the reaction Ti(CH3)Cp2* → Ti(CH3)(Cp)* + (Cp)* on Si-terminated C54-TiSi2(111) was studied in harmonic transition-state theory on RPBE//rev-vdW-DF2 (remark: a much lower path may exist; DFT didn't follow the whole path), where its log10 of the forward rate constant in s⁻¹ at 200 °C equals -2.0, its log10 of the forward rate constant in s⁻¹ at 300 °C equals 0.6 and its log10 of the forward rate constant in s⁻¹ at 400 °C equals 2.5.
Within transition-state theory on rev-vdW-DF2//r²SCAN+rVV10, the reaction HfCl4 → HfCl3* + Cl* at a full inhibitor layer of 3-hexyne (bound by hexyne + H* → C6H11*; 2.8 per nm²), less one molecule per cell, on Cu2O(100) surface bearing 5.6 bridging OH groups per nm², representing the native oxide of copper (1.43 nm² supercell, gas pressure 10 Pa) (remark: not checked against measurements; from a constrained structure, not a true saddle; the product can fall back, so it assumes a further step that takes 1 s; with estimated vibrations) is found to have a base-10 logarithm of the per-site net rate in s⁻¹ at 150 °C, assuming no competing reactions of 2.9, a base-10 logarithm of the per-site net rate in s⁻¹ at 250 °C, assuming no competing reactions of 0.0 and a base-10 logarithm of the per-site net rate in s⁻¹ at 350 °C, assuming no competing reactions of -2.0.
Within DFT-HSE06, Mg-for-Zr substitution in a monoclinic ZrO2(010) stack with TiN(001) electrodes on both sides and 5.5 extra O per nm² (interface 1, m-ZrO2 side, 3.2 Å from the electrode's surface plane, site bonded to 7 O, 9.2×10¹³ /cm²) (remark: one site in one model; a hybrid's energy for a metal is a doubtful reference; not checked against measurements) is found to have a formation energy at the electrode's Fermi level (against hcp Mg and hcp Zr) of 2.21 eV.
A C atom (in C2H5S; bonded to 2 H, C and S) of the adsorbed product of the step OH* + EtSH → SEt* + H2O on OH-terminated m-ZrO2(-111) (4.5 bridging OH nm⁻²) (surface coverage 0.75 nm⁻²) was studied in PBEsol ΔSCF on r²SCAN+rVV10 geometries (remark: not checked against measurements; the product may have lower forms), where its core-level C 1s binding-energy shift (relative to C bonded to 2 H, C and S in gaseous EtSH) equals -2.21 eV.
Ta(CH3C(CH2)CH3)I4 adsorbed on Al-terminated Al3Ta(110) was studied in optB88-vdW//rev-vdW-DF2 (remark: the same calculation in rev-vdW-DF2 missed its lab check), where its formation energy w.r.t. Ta(s) + CH4(g) + HI(g) + H2(g) equals -2.09 eV.
Within RPBE//rev-vdW-DF2, SiH2Br2(a) → SiH2Br(a) + Br(a) on the Si-terminated (112) face of the tetragonal polymorph of MoSi2 is found to have an ETS − E(gas-phase reactant) of 0.49 eV.
the reaction CCC* → C2* + C* on Al-terminated θ-CuAl2(001) was studied in harmonic transition-state theory on r²SCAN+rVV10//rev-vdW-DF2 (remark: the same calculation in rev-vdW-DF2 missed its lab check on barriers; the surface itself rearranges; a much lower path may exist), where its log10 of the forward rate constant in s⁻¹ at 200 °C equals -1.4, its log10 of the forward rate constant in s⁻¹ at 300 °C equals 1.2, its log10 of the forward rate constant in s⁻¹ at 400 °C equals 3.0 and its log10 of the reverse reaction rate per site in s⁻¹ at unit coverages and 300 °C equals 2.4.
a (110) superlattice composed of the perovskites SrTiO3 and BaZrO3 (3 and 1 cation planes in turn, stress-free, space group Pmc21) was studied in r²SCAN+rVV10 (remark: not checked against measurements), where its average bond length dav of Zr equals 2.068 angstrom, its shortest nearest-neighbour bond length at Zr sites equals 2.026 angstrom, its effective coordination number of Zr equals 6, its maximum Zr displacement from the ideal position equals 0.05 angstrom and its maximum O displacement from the ideal position equals 0.27 angstrom.
The reaction Al* + 3 F* + HBr(g) → Al vacancy + AlF2Br(g) + HF(g) at a top Al atom (originally bonded to 2 O and 2 F) on a-Al2O3 with 7.2 F/nm² (surface area of 1.11 nm² per cell) was studied in HSE06-D3(BJ)//r²SCAN+rVV10 (remark: r2SCAN+rVV10 missed its lab check on which materials etch; one patch of a glass that a learned potential made; the surface is metastable, as it has a lower form), where its energy of the overall reaction per atom removed equals 3.35 eV.
the gas-phase ligand-exchange reaction TiF4 + Al(CH3)2Cl → TiClF3 + Al(CH3)2F was studied in ωB97X-D3(BJ), where its d(Ti-F) for the reacting bond of reactant 1 equals 1.74 angstrom, its MBO of the reacting Ti–F bond in reactant 1 equals 0.98, its Hirshfeld charge of Ti in the first reactant equals 0.84 e, its length of the reacting Al–Cl bond in the second reactant equals 2.11 angstrom, its Al–Cl Mayer bond order in the second reactant (reacting bond) equals 1.14 and its charge on the aluminum centre in the second reactant by Hirshfeld partitioning equals 0.58 e.
Within DFT-PBEsol, brittle cleavage along a (0001) sheet of Zn solutes occupying Co lattice sites in Co (cobalt) (space group P6_3/mmc) (1 Zn per 4 primitive in-plane unit cells (planar density 4.78 × 10¹⁴ cm⁻²), electrically neutral cell, fracture plane between layers initially 1.98 Å apart) (remark: this method missed its lab check) is found to have a relaxed ΔW_sep per Zn atom (bulk-to-surface E_seg, negative if embrittling) of -0.81 eV and a relative change in relaxed cleavage energy compared with the pristine crystal of -12.2 %.
Substitutional Li on the Mo site at the maximum of the generalized stacking fault energy (GSFE) curve for 1/2[11-1] slip on the (112) plane in Mo (molybdenum) (space group Im-3m) was studied in DFT-r2SCAN (remark: not checked against measurements), where its ΔE_seg (site adjacent to the fault plane, nearest position, negative = segregation favored) equals -0.554 eV.
wurtzite GaN co-doped with Sr (12.5% of cation sites) and Ti (12.5% of cation sites) (unstressed, one Ga36Sr6Ti6N48 SQS, uniform polarity inversion across the flat-layer hexagonal state) was studied in DFT-r2SCAN (remark: the same calculation in r2SCAN+rVV10 missed its lab check; real films switch at far lower fields), where its intrinsic Ec from the steepest slope of the path (forward) equals 36.6 MV/cm and its intrinsic coercive field for backward switching, from the steepest slope of the energy path equals 32.9 MV/cm.
The V_Si–H_i pair in 3C-silicon carbide (3C phase, net charge 0, total spin 3/2, approximate point group C3v) was studied in PBEsol on HSE06 geometries (remark: a state with opposed spins is lower; not HSE06's ground state), where its total net spin on carbon atoms equals 2.69 electrons, its total net spin on hydrogen atoms equals 0.09 electrons and its total net spin on silicon atoms equals 0.22 electrons.
Within harmonic transition-state theory on RPBE//rev-vdW-DF2, the reaction SiHCH3* → SiCH3* + H* on Si-terminated Mo3Si(110) is found to have a log10 of the forward rate constant in s⁻¹ at 200 °C of 10.2, a log10 of the forward rate constant in s⁻¹ at 300 °C of 10.8 and a log10 of the forward rate constant in s⁻¹ at 400 °C of 11.3.
Within r²SCAN+rVV10 + harmonic transition-state theory on rescaled r²SCAN geometries and vibrations, diffusion of interstitial hydrogen in W (tungsten) (space group Pm-3n) (H2 pressure of 1 bar, dilute-solution approximation, neglecting tunneling and compound formation) (remark: the same calculation in r2SCAN missed its lab check on activation energies) is found to have a base-10 logarithm of the permeability in atoms per meter per second at 100 °C of 7.6, a base-10 logarithm of the permeability in atoms per meter per second at 400 °C of 12.7 and a base-10 logarithm of the permeability in atoms per meter per second at 800 °C of 15.1.